Calculated properties

RuRh8 (space group I4/mmm), (001) plane strained biaxially by -2% / PET-OMAD-S (machine-learned potential) / strain energy 18.31 meV atom⁻¹ / mean in-plane stress σ∥ (positive = tensile) -11.46 GPa